MgZrCuAg (F-43m) by HSE => average DOS within approximately ±0.2 eV of the Fermi level 0.343 states/eV per atom, average Fermi velocity 5.856 10⁵ m/s
CaCu2SiS4 (I-42m) by r²SCAN (remark: without LO-TO splitting) => highest-frequency Γ mode without LO–TO splitting 515 1/cm
cubic ZrC, -1.5% biaxial strain parallel to (110) by LDA => average DOS within approximately ±0.2 eV of the Fermi level 0.148 states/eV per atom, E_strained − E_unstrained 9.674 meV/atom, mean biaxial stress (tension positive) -8.486 GPa
TlSnGaF6 (P3) by rVV10 (remark: doubtful) => orientationally averaged effective hole mass (harmonic average) 3.325 m₀
SrNiSeO6 (P312) by HSE => E_form -1.30 eV atom⁻¹
B2 CoAl, +2% biaxial strain parallel to (111) by MACE-MPA-0 (machine-learned potential) => E_strained − E_unstrained 11.52 meV/atom, mean biaxial stress (tension positive) 7.647 GPa
ordered Cs0.25K0.25Rb0.5MgP (I4mm), +2% equibiaxial strain in (100), other strain components zero by LDA => E_strained − E_unstrained 4.640 meV/atom, mean biaxial stress (tension positive) 1.350 GPa
K2AuH5 (I4mm) by PET-OMat-S (machine-learned potential) => E_form -0.18 eV atom⁻¹
AgCuHgGeSe4 (I-4), -1% biaxial strain parallel to (100) by PET-MAD-S 1.6+D3(BJ) (machine-learned potential) => E_strained − E_unstrained 0.677 meV/atom, mean biaxial stress (tension positive) -0.463 GPa
ordered RbAl0.25Ga0.75Si0.5Ge0.5 (Imm2), uniaxially strained by +2.4% along [001], zero transverse strain by r²SCAN (remark: without LO-TO splitting) => highest-frequency Γ mode without LO–TO splitting 419 1/cm
Mg2PdNi (P4/mmm) by TPSS => cell volume per atom 14.9 A^3/atom
ordered Cu5Sn0.5Ge0.5 (C2/m) by BLYP => average DOS within approximately ±0.4 eV of the Fermi level 0.281 states/eV per atom
Mo3Nb (Cmcm), lattice parameters set to Ta3Nb values by r²SCAN => avg. NN distance rNN 2.849 angstrom, mean bond length between the Mo site and its 8 nearest neighbours 2.860 angstrom
Al5C3N (P6_3mc), +1.5% biaxial strain parallel to (10-10) by r²SCAN => E_strained − E_unstrained 5.979 meV/atom, mean biaxial stress (tension positive) 5.539 GPa
HfZrCoNi (Amm2) by HSE => E_form -0.27 eV atom⁻¹
Ga2AlP2As (P-3m1), at 6 GPa by HSE => average DOS within approximately ±0.2 eV of the Fermi level 0.267 states/eV per atom